titanium silicocarbide (Ti3SiC2) (space group P6_3/mmc), V_C–O complex, O coordinated by 6 Ti by r2SCAN (remark: rough, from a coarse k-mesh) → Ω_rel -2.4 Å³